HISS run on Pb6Te3Se2S [#25] finished: volume = 31 Å³ per atom
DFT-HSE06 run on Pt6PdSn [#123], neutral vacancy on the tin sublattice, relative to the pure elements, supercell of 32 atoms (remark: doubtful: it includes the strain energy of another functional's geometry) finished: formation energy = 2.9 eV
DFT-r2SCAN run on MgNi2P2 [I4/mmm], (100) surface, 9.6 Å film (remark: doubtful) finished: density of states within about 0.2 eV of the Fermi level = 0.462 states/eV per atom
optPBE-vdW run on AgFeO2, (001) film, about 10 Å thick (on the ordered crystal's own axes), with Cu for the outermost Ag finished: net magnetic moment = 0.8 μB per atom
DFT-PBEsol run on TaNb2Mo3(101) surface [#123], t_film = 12.1 Å finished: calculated band gap = 0.0 eV
DFT-PBEsol run on V2Mo(110) surface [#139], t_film = 10.6 Å finished: work function = 4.8 eV
DFT-r2SCAN run on ordered Mo0.375W0.625N [#12] finished: volume = 10 Å³ per atom
OFR2 run on ordered Ta0.5Nb0.5Co [#11] finished: density of states within about 0.2 eV of the Fermi level = 0.571 states/eV per atom
PBEsol+D3(BJ) run on Zn3Hg5Se4Te4 [#8] (remark: doubtful: it includes the strain energy of another functional's geometry) finished: formation energy = -0.1 eV per atom
HISS run on Ti4AlGeN2(11-20) surface [#187], t_film = 6.0 Å finished: work function = 3.5 eV
MACE-MPA-0 (machine-learned potential) run on NiCu5 [C2/m] finished: volume = 12 Å³ per atom
DFT (LDA) run on In3Cu2Co2Sb3 [P3m1], (11-20) surface, 6.2 Å film (remark: doubtful: it includes the strain energy of another functional's geometry) finished: surface energy = 0.9 J/m²
DFT (LDA) run on ordered CdS0.5Se0.5(11-20) surface [#156], t_film = 8.4 Å finished: ionization potential = 6.1 eV
DFT-r2SCAN run on SrCu4Sn2(101) surface [#140], t_film = 14.0 Å finished: density of states within about 0.2 eV of the Fermi level = 0.342 states/eV per atom
DFT-PBEsol run on Zr2N2O [#71], vanadium-on-zirconium substitution, 25% V-doped, at a (100) biaxial strain of +3% (ordered structure's axes) finished: net spin moment of the cell = 1 μB, largest spin moment on one atom = 0.899 μB
DFT (LDA) run on AgSbS2 [#62], lead-on-antimony substitution, sublattice concentration 1/8 finished: calculated widest gap near the Fermi level = 0.990 eV, calculated gap between filled and empty levels = 0.000 eV [expt.: undoped AgSbS2 (phase not stated): band gap = 1.73 eV]
DFT (LDA) run on fergusonite YNbO4 [C2/c], H substituting for O (4-fold site), 1 in 16 finished: net spin moment of the cell = 1 μB, largest spin moment on one atom = 0.494 μB
DFT-PBEsol run on BiAl2BO6 [#5] finished: shear modulus (Hill average) = 44.05 GPa, Young's modulus (Hill average) = 113.9 GPa, highest zone-centre vibration of the computed cell = 947.6 cm⁻¹, Poisson's ratio (Hill average) = 0.293, longitudinal speed of sound in a polycrystal = 5.417 km/s, transverse speed of sound in a polycrystal = 2.931 km/s
PBEsol+DMFT run on Hf5Mn4Fe(110) surface [#123], t_film = 8.8 Å finished: calculated band gap = 0.0 eV
MACE-MPA-0 (machine-learned potential) run on Li2ZnGeO4 [#31] (remark: without LO-TO splitting) finished: highest zone-center phonon frequency = 692 cm⁻¹
DFT-PBEsol run on YScRhPt [P4mm], neutral Pt-on-Rh antisite, 32-atom cell finished: density of states within about 0.4 eV of the Fermi level = 0.578 states/eV per atom
PET-OMat-S (machine-learned potential) run on Ga2SiSe [I-42d], (110) surface, 6.0 Å film finished: surface energy = 0.6 J/m²
rVV10 run on In4Te2SeS [R3m], As substituting for Te (site 1 of 2), 1 in 8 finished: calculated gap between filled and empty levels = 0.000 eV
DFT-PBEsol run on Zr4CoNi3 [#25], yttrium-on-zirconium substitution (next to 4 Co and 3 Ni), sublattice concentration 1/16 finished: substitution energy = 0.6 eV
HSE12s run on Mg4CuZn(100) surface [#97], t_film = 13.1 Å (remark: doubtful: it includes the strain energy of another functional's geometry) finished: surface energy = 0.9 J/m²
DFT (LDA) run on InGa6AlN8 [F-43m], neutral Ga vacancy, 32-atom cell, from the pure elements (remark: doubtful: it includes the strain energy of another functional's geometry) finished: formation energy = 7.9 eV
OFR2 run on RhPt3In [#63] (remark: doubtful: it includes the strain energy of another functional's geometry) finished: formation energy = -0.3 eV per atom
MACE-MPA-0 (machine-learned potential) run on TiSi3C4 [#156] finished: bulk modulus = 201 GPa
DFT-PBEsol run on Ti6PtGe2(10-10) surface [#189], t_film = 6.2 Å finished: surface energy = 2.3 J/m²
DFT-PBEsol run on Pd2Te3 [P-3m1] finished: volume = 23 Å³ per atom
DFT-HSE06 run on Sr2MnAsO6 [#87], neutral vacancy on the manganese sublattice, relative to the pure elements, supercell of 40 atoms (remark: doubtful: it includes the strain energy of another functional's geometry) finished: formation energy = 5.3 eV
DFT-PBEsol run on Hf4C2SbAs(11-20) surface [#187], t_film = 5.1 Å finished: work function = 3.9 eV